DFT-r2SCAN gives Na2PdSnF8 [P-1] an electron density of states mass of 9.0 m_e, an effective density of conduction states at 300 K of 6.8e+20 per cm³, a distance to the next conduction band of 1.63 eV, a hole mass of 15 m_e, a hole density of states mass of 12 m_e and an effective density of valence states at 300 K of 1.1e+21 per cm³.